DFT results

crystal	space group	method	cell volume per atom [Å3/atom]
As2Cu13S16SnV	Cc	r2SCAN	18.0